Computed values

| formula | space group | expt. | functional | result |
|---|---|---|---|---|
| tetragonal CsNaO | P4/nmm, tetragonal | - | r2SCAN meta-GGA | magnetic moment 0.0 μB per atom |
| tetragonal Cs₄PtH₄ | I4/mmm, tetragonal | - | r2SCAN+rVV10 | highest vibration at Γ, without the longitudinal shift 1983 cm⁻¹; frequency of the strongest infrared line 451 cm⁻¹; share of the strongest infrared line in the strength of all 48 %; strength of the strongest infrared line 4712 km/mol per formula unit; strength per volume of all the infrared lines 39.51 km/mol per Å³ |
| tetragonal TlCu₂Se₂ | I4/mmm, tetragonal | - | r2SCAN+rVV10 | density 7.86 g/cm³; energy above competing phases -49 meV/atom; cohesive energy 3.52 eV/atom; states at Fermi level 0.43 per eV per atom |
| orthorhombic Li₃MgZn₂N₃ | Imm2, orthorhombic | - | HSE06 hybrid DFT | calculated least direct gap 2.45 eV; density 4.12 g/cm³; energy above competing phases -1 meV/atom |
| rhombohedral NbC | R3̄m, rhombohedral | NbC (Fm-3m): formation enthalpy -134.9 kJ/mol, or -0.6991 eV/atom (298 K) | r2SCAN meta-GGA | formation energy -0.5 eV per atom |
| tetragonal Os₂AgAu₂Al₃ | P4/mmm, tetragonal | - | GGA-PBEsol | volume 15 Å³ per atom |
| orthorhombic NaBiTi₂O₆ | Pmc2₁, orthorhombic | - | r2SCAN meta-GGA | electronic permittivity 6.04; lowest optical vibration 44 cm⁻¹; highest vibration at Γ, with the longitudinal shift 888 cm⁻¹; largest principal refractive index 2.52; largest principal Born charge of Ti 6.63 e |
| orthorhombic I₃Cl | Pmmn, orthorhombic | - | HSE06 hybrid DFT | calculated band gap 2.0 eV |
| orthorhombic SrI₂ | Pnma, orthorhombic | SrI2 (Pbca): formation enthalpy -566.7 kJ/mol (298 K) | rev-vdW-DF2 | formation energy -1.7 eV per atom |
| Zr2PdN | Cmcm | - | PBEsol, from the Fermi surface | mean plasma frequency 3.97 eV |
| HfNbP | Pnma | - | r2SCAN meta-GGA | spin polarisation of the current, negative for the minority spin 0.0 %; lowest plasma frequency of any direction 2.95 eV; highest plasma frequency of any direction 3.62 eV; resistivity times mean free path 18.6 10⁻¹⁶ Ω m²; resistivity times mean free path, along the best axis 16.3 10⁻¹⁶ Ω m²; resistivity times mean free path, along the worst axis 23.8 10⁻¹⁶ Ω m² |
| hexagonal ScPdIn | P6̄2m, hexagonal | - | r2SCAN with the coupling to phonons | Sommerfeld coefficient γ in r2SCAN 6.32 mJ/(mol K²) |
| NbB | Fm-3m | - | PBEsol, Reuss's bound at 300 K | Reuss bulk modulus at 300 K by PBEsol 242 GPa |
| hexagonal SrInSn | P6₃mc, hexagonal | - | GGA-PBEsol | resistivity at 300 K of a square wire 8 nm wide 54.8 μΩ cm |
| LuSe3 | Cmcm | - | GGA-PBE | magnetic moment 0.0 μB per atom |
| ZrCo2Ge2 | I4/mmm | - | r2SCAN meta-GGA | density 8.13 g/cm³; energy above competing phases 44 meV/atom; cohesive energy 5.00 eV/atom; states at Fermi level 0.45 per eV per atom |
| tetragonal CrSCl | I4₁md, tetragonal | - | r2SCAN+rVV10 | calculated band gap 0.0 eV |
| hexagonal Li₄Zn₅Si₃ | P6̄m2, hexagonal | - | r2SCAN+rVV10, for the best-conducting or the mean polarisation | energy of the lowest plasmon for the best-conducting or the mean polarisation 13.99 eV |
| γ-TiCu | P4/nmm | TiCu (amorphous): density 6.25 g/cm³ | GGA-PBEsol | density 6.69 g/cm³; states at Fermi level 0.61 per eV per atom |
| rhombohedral Li₂YCu₂Si₂ | R3̄m, rhombohedral | - | r2SCAN meta-GGA | phonon-limited resistivity at 300 K along the best direction 9.51 μΩ cm; ratio of the highest to the lowest resistivity by direction 7.54; phonon-limited resistivity at 77 K by Ziman's formula in r2SCAN 1.61 μΩ cm; rise of the phonon-limited resistivity with temperature at 300 K in r2SCAN 0.39 % per K; Drude lifetime of the electrons at 300 K in r2SCAN 18.8 fs; plasma energy in r2SCAN 4.41 eV |
| double perovskite LiSr₂ReO₆ | Fm3̄m, cubic | - | r2SCAN meta-GGA | volume 12 Å³ per atom |
| orthorhombic LuOI | Cmcm, orthorhombic | - | r2SCAN+D4 | static dielectric constant 8 |
| orthorhombic BaTl₄As₂ | Cmmm, orthorhombic | - | r2SCAN+rVV10 | formation energy -0.4 eV per atom |
| L12 ScAl₃ | Pm3̄m, cubic | - | r2SCAN meta-GGA | resistivity at 300 K of a square wire 8 nm wide in r2SCAN 26.3 μΩ cm |
| trigonal Li₂ICl | P3m1, trigonal | - | r2SCAN, static, by perturbation theory | powder's static d 0.42 pm/V; static d for like polarisations in the best direction 0.93 pm/V |
| cubic NaBH₄ | F4̄3m, cubic | NaBH4 (Fm-3m): density 1074 kg/m³, or 1.074 g/cm³ (298 K) | r2SCAN meta-GGA | density 1.14 g/cm³; energy above competing phases 16 meV/atom; cohesive energy 3.14 eV/atom |
| ReIrSi2 | P21 | - | r2SCAN meta-GGA | magnetic moment 0.0 μB per atom |
| Zn3PoBr4 | Cm | - | HSE06 hybrid DFT | calculated band gap 1.7 eV |
| LiBa3N | P63/mmc | - | r2SCAN+rVV10, from the Fermi surface | mean plasma frequency 2.59 eV |
| HfZrPdN | Cmcm | - | r2SCAN meta-GGA | density 10.66 g/cm³; energy above competing phases 71 meV/atom; cohesive energy 6.51 eV/atom; states at Fermi level 0.77 per eV per atom |
| rhombohedral Bi₂SeCl | R3̄m, rhombohedral | - | r2SCAN+rVV10 | volume 32 Å³ per atom |
| NiPtCuGa | P4/nmm | - | r2SCAN meta-GGA | density 12.71 g/cm³; energy above competing phases 22 meV/atom; cohesive energy 4.64 eV/atom; states at Fermi level 0.32 per eV per atom |